Computed values

We ran r2SCAN+rVV10 on Bi_5/CoSi₂(111) (bare, Si-Co-Si-terminated) (lowest heaped or upright form) and found that its shortest Bi-Bi distance in the cluster is 3.05 Å, its shortest adsorbate–Co(surface) distance is 2.67 Å, its net atomic charge summed over the cluster, Bader method is 0.66 e, its sum of the Hirshfeld spin moments of the cluster atoms is 0.0 Bohr magnetons and its adhesion energy from a single-point free-cluster reference at the supported geometry (positive if bound) is 9.58 eV.